subsurface interstitial P under the Al/Ni-terminated NiAl(110) surface (1.4 P atoms/nm², most stable site 2.15 to 4.3 Å deep) was studied in rev-vdW-DF2 (remark: a host atom moved far off its site; metastable, as a structure with a displaced host atom lies lower), where its vibrational frequency of P in the fixed host (lowest of three modes) equals 239 cm⁻¹, its vibrational frequency of P in the fixed host (middle of three modes) equals 340 cm⁻¹ and its vibrational frequency of P in the fixed host (highest of three modes) equals 433 cm⁻¹.